Computed values

InAl₅N₆ (#8) by DFT (PBEsol) => calculated band gap 2.46 eV
beta-silicon nitride (#176), (0001) surface, 4.4 Å film by PBE0@PBE => calculated band gap 3.35 eV [experiment: bulk Si3N4 (amorphous): band gap = 5.0 eV (298 K)]
ordered CdS₀.₅Se₀.₅ (#6), Bi_{Se} (site 2 of 4), 1 in 8 by PBE+D3 => calculated E_gap (HOMO-LUMO) 0.000 eV
Ti₃IrSi₄ (#6), Bi_{Si} (site 4 of 4), 12.5% Bi by DFT (r2SCAN) => density of electronic states g(E) within roughly 0.4 eV on either side of the Fermi level 0.552 states/eV per atom
ordered W₀.₂₅Mo₀.₇₅ (#65) by DFT (PBEsol) => density of electronic states g(E) within roughly 0.2 eV on either side of the Fermi level 0.600 states/eV per atom, Fermi velocity averaged over the Fermi surface 7.241 10⁵ m/s
Mn2NiZn (P4/mmm) by PET-OMat-S (machine-learned potential) => bulk modulus B_0 136 GPa
Bi₃SbSe₄Te₂, freestanding sheet by WC => ionization potential (IP) 5.89 eV
wurtzite SnC (P63mc), (11-20) surface, 3.5 Å film, hydrogen-capped by DFT (LDA) => electron affinity χ 2.00 eV
Bi2Sb2Se3Te3, neutral Te-on-Se antisite (next to 1 Bi and 2 Sb) in a sheet, 20-atom cell, from the pure elements by PET-OMat-S (machine-learned potential) => defect formation energy 0.11 eV
SrAl₂Si₂ (#164), (112̄0) surface, 6.3 Å film by DFT (PBEsol) => density of electronic states g(E) within roughly 0.2 eV on either side of the Fermi level 0.260 states/eV per atom
Al2GaAs3 (Imm2), (010) surface, 6.1 Å film by MACE-MPA-0 (machine-learned potential) => γ_surf 0.67 J/m²
chromium gallium carbide MAX phase, (112̄0) surface, 4.3 Å film by PET-MAD-S 1.6 (machine-learned potential) => γ_surf 2.47 J/m²
AlBNP (#25), C_{N}, 25% C by rSCAN => density of electronic states g(E) within roughly 0.4 eV on either side of the Fermi level 0.122 states/eV per atom
ordered Ta₀.₂₅Nb₀.₇₅ (#225), (110) surface, 6.9 Å film by DFT (PBEsol) => calculated band gap 0.00 eV
CdHgZnSe₃ (#156), (112̄0) surface, 8.6 Å film by hybrid DFT (HSE06) => electron affinity χ 4.26 eV
α-gallium(III) oxide, (101̄1) surface, 4.1 Å film by DFT (PBEsol) => γ_surf 1.43 J/m²
ordered Cd₀.₅Zn₀.₅Te (#156), (112̄0) surface, 9.0 Å film by PBE+D3(BJ) => electron affinity χ 3.39 eV
ordered Ta₀.₅Nb₁.₅VN₃ (#189), (101̄0) surface, 4.3 Å film by DFT (PBE) => γ_surf 2.72 J/m²
InGa₂N₃ (#36) by GLLB-SC => calculated band gap 2.06 eV
tetragonal strontium hafnate (#140), (100) surface, 5.7 Å film by DFT (r2SCAN) => ionization potential (IP) 5.55 eV
AuCu3-type YSn₃ (#221), (111) surface, 10.7 Å film by DFT (PBEsol) => γ_surf 0.51 J/m²
selenium (#5) by HSE06@PBE => calculated band gap 1.01 eV [experiment: Se (hexagonal, P3121): band gap = 1.77 eV]
Ba₂PbAs₂ (#36) by DFT (PBEsol) => bulk modulus B_0 33 GPa
Ge3Si7 (R3m), As substituting for Ge (site 2 of 3), 1 in 9 by DFT (PBE) => lattice parameter a 3.931 Å, c-axis lattice parameter 48.03 Å, average nearest-neighbor distance at the 4-coordinate dopant site 2.452 Å, volume change per atom -0.097 %